| Compound | Symmetry | Theory | Result |
|---|---|---|---|
| NbMoCr4 | F-43m | DFT (r2SCAN) | partial DOS of Nb 4d states at E$_F$ per eV and Nb atom 1.09; partial DOS of Mo 4d states at E$_F$ per eV and Mo atom 1.18; partial DOS of Cr 3d states at E$_F$ per eV and Cr atom 1.04 |
| Ca3Ni6PtB2 | R-3m | DFT (r2SCAN) | partial DOS of Ca 3d states at E$_F$ per eV and Ca atom 0.12; partial DOS of Ni 3d states at E$_F$ per eV and Ni atom 0.15; partial DOS of Pt 5d states at E$_F$ per eV and Pt atom 0.092; partial DOS of B 2p states at E$_F$ per eV and B atom 0.17 |
| LaRh$_3$Bi$_2$ | P2$_1$/m, no. 11 | DFT (r2SCAN) | partial DOS of La 5d states at E$_F$ per eV and La atom 0.35; partial DOS of La 4f states at E$_F$ per eV and La atom 0.064; partial DOS of Rh 4d states at E$_F$ per eV and Rh atom 0.64; partial DOS of Bi 6s states at E$_F$ per eV and Bi atom 0.040; partial DOS of Bi 6p states at E$_F$ per eV and Bi atom 0.40 |
| Sc$_6$As$_2$PTe$_3$ | C2/m, no. 12 | DFT (r2SCAN) | partial DOS of Sc 3d states at E$_F$ per eV and Sc atom 0.72; partial DOS of As 4s states at E$_F$ per eV and As atom 0.004; partial DOS of As 4p states at E$_F$ per eV and As atom 0.051; partial DOS of P 3p states at E$_F$ per eV and P atom 0.034; partial DOS of Te 5s states at E$_F$ per eV and Te atom 0.003; partial DOS of Te 5p states at E$_F$ per eV and Te atom 0.071 |
| NbNiAl | Amm2, no. 38 | DFT (r2SCAN) | partial DOS of Nb 4d states at E$_F$ per eV and Nb atom 1.19; partial DOS of Ni 3d states at E$_F$ per eV and Ni atom 0.71; partial DOS of Al 3p states at E$_F$ per eV and Al atom 0.20 |
| Ba$_2$CaMg | Imm2, no. 44 | DFT (r2SCAN) | partial DOS of Ba 5d states at E$_F$ per eV and Ba atom 0.86; partial DOS of Ca 3d states at E$_F$ per eV and Ca atom 0.48 |
| La$_3$CoIn | P1, no. 1 | DFT (r2SCAN) | partial DOS of La 5d states at E$_F$ per eV and La atom 0.82; partial DOS of La 4f states at E$_F$ per eV and La atom 0.090; partial DOS of Co 3d states at E$_F$ per eV and Co atom 0.54; partial DOS of In 5s states at E$_F$ per eV and In atom 0.023; partial DOS of In 5p states at E$_F$ per eV and In atom 0.38 |
| Mg$_5$AgIn$_4$ | P4/mmm, no. 123 | DFT (r2SCAN) | partial DOS of Ag 4d states at E$_F$ per eV and Ag atom 0.028; partial DOS of In 5s states at E$_F$ per eV and In atom 0.12; partial DOS of In 5p states at E$_F$ per eV and In atom 0.45 |
| MnPt$_9$Sn$_2$ | P4/mmm, no. 123 | DFT (r2SCAN) | partial DOS of Mn 3d states at E$_F$ per eV and Mn atom 0.21; partial DOS of Pt 5d states at E$_F$ per eV and Pt atom 0.68; partial DOS of Sn 5s states at E$_F$ per eV and Sn atom 0.081; partial DOS of Sn 5p states at E$_F$ per eV and Sn atom 0.11 |
| TaMnSi | P$\bar{6}$2m, no. 189 | DFT (r2SCAN) | partial DOS of Ta 5d states at E$_F$ per eV and Ta atom 0.55; partial DOS of Mn 3d states at E$_F$ per eV and Mn atom 0.74; partial DOS of Si 3p states at E$_F$ per eV and Si atom 0.12 |
| Ga2Te3 | Cm | r²SCAN+rVV10 | partial DOS of Ga 4s states at E$_F$ per eV and Ga atom 0.052; partial DOS of Ga 4p states at E$_F$ per eV and Ga atom 0.066; partial DOS of Te 5s states at E$_F$ per eV and Te atom 0.003; partial DOS of Te 5p states at E$_F$ per eV and Te atom 0.31 |
| Sr$_2$Rh$_3$PtGa$_4$ | P$\bar{4}$m2, no. 115 | DFT (r2SCAN) | partial DOS of Sr 4d states at E$_F$ per eV and Sr atom 0.30; partial DOS of Rh 4d states at E$_F$ per eV and Rh atom 0.38; partial DOS of Pt 5d states at E$_F$ per eV and Pt atom 0.11; partial DOS of Ga 4s states at E$_F$ per eV and Ga atom 0.059; partial DOS of Ga 4p states at E$_F$ per eV and Ga atom 0.35 |
| Zr$_2$Se | P4/nmm, no. 129 | DFT (r2SCAN) | partial DOS of Zr 4d states at E$_F$ per eV and Zr atom 0.65; partial DOS of Se 4p states at E$_F$ per eV and Se atom 0.053 |
| Mg$_2$Ag$_5$Sn | I4/mmm, no. 139 | DFT (r2SCAN) | partial DOS of Ag 4d states at E$_F$ per eV and Ag atom 0.035; partial DOS of Sn 5s states at E$_F$ per eV and Sn atom 0.099; partial DOS of Sn 5p states at E$_F$ per eV and Sn atom 0.42 |
| Sr$_8$NiIn$_2$ | C2/m, no. 12 | DFT (r2SCAN) | partial DOS of Sr 4d states at E$_F$ per eV and Sr atom 0.48; partial DOS of Ni 3d states at E$_F$ per eV and Ni atom 0.084; partial DOS of In 5s states at E$_F$ per eV and In atom 0.020; partial DOS of In 5p states at E$_F$ per eV and In atom 0.84 |
| Y$_8$NiCu$_2$ | C2/m, no. 12 | DFT (r2SCAN) | partial DOS of Y 4d states at E$_F$ per eV and Y atom 0.77; partial DOS of Ni 3d states at E$_F$ per eV and Ni atom 0.39; partial DOS of Cu 3d states at E$_F$ per eV and Cu atom 0.076 |
| Ti$_2$TaZn | P4/mmm, no. 123 | DFT (r2SCAN) | partial DOS of Ti 3d states at E$_F$ per eV and Ti atom 1.16; partial DOS of Ta 5d states at E$_F$ per eV and Ta atom 1.04; partial DOS of Zn 3d states at E$_F$ per eV and Zn atom 0.015 |
| ordered Ba$_{0.5}$Ca$_{0.5}$Pd$_4$B | P6/mmm, no. 191 | DFT (r2SCAN) | partial DOS of Ba 5d states at E$_F$ per eV and Ba atom 0.34; partial DOS of Ca 3d states at E$_F$ per eV and Ca atom 0.070; partial DOS of Pd 4d states at E$_F$ per eV and Pd atom 0.20; partial DOS of B 2p states at E$_F$ per eV and B atom 0.33 |
| MgPd$_2$ZnGa | P2$_1$/m, no. 11 | DFT (r2SCAN) | partial DOS of Pd 4d states at E$_F$ per eV and Pd atom 0.16; partial DOS of Zn 3d states at E$_F$ per eV and Zn atom 0.006; partial DOS of Ga 4s states at E$_F$ per eV and Ga atom 0.10; partial DOS of Ga 4p states at E$_F$ per eV and Ga atom 0.37 |
| Ca$_2$RhPt$_3$As$_4$ | P$\bar{4}$m2, no. 115 | DFT (r2SCAN) | partial DOS of Ca 3d states at E$_F$ per eV and Ca atom 0.31; partial DOS of Rh 4d states at E$_F$ per eV and Rh atom 1.46; partial DOS of Pt 5d states at E$_F$ per eV and Pt atom 0.45; partial DOS of As 4s states at E$_F$ per eV and As atom 0.071; partial DOS of As 4p states at E$_F$ per eV and As atom 0.48 |
| C15 CeOs$_2$ | - | DFT (r2SCAN) | partial DOS of Ce 5d states at E$_F$ per eV and Ce atom 0.41; partial DOS of Ce 4f states at E$_F$ per eV and Ce atom 1.12; partial DOS of Os 5d states at E$_F$ per eV and Os atom 0.49 |
| IrPt5 | C2/m | DFT (r2SCAN) | partial DOS of Ir 5d states at E$_F$ per eV and Ir atom 2.04; partial DOS of Pt 5d states at E$_F$ per eV and Pt atom 1.36 |
| Zr2PdAu | P4/mmm | DFT (r2SCAN) | partial DOS of Zr 4d states at E$_F$ per eV and Zr atom 1.40; partial DOS of Pd 4d states at E$_F$ per eV and Pd atom 0.29; partial DOS of Au 5d states at E$_F$ per eV and Au atom 0.14 |
| Pd3AgBi | P21/m | DFT (r2SCAN) | partial DOS of Pd 4d states at E$_F$ per eV and Pd atom 0.34; partial DOS of Ag 4d states at E$_F$ per eV and Ag atom 0.053; partial DOS of Bi 6s states at E$_F$ per eV and Bi atom 0.095; partial DOS of Bi 6p states at E$_F$ per eV and Bi atom 0.50 |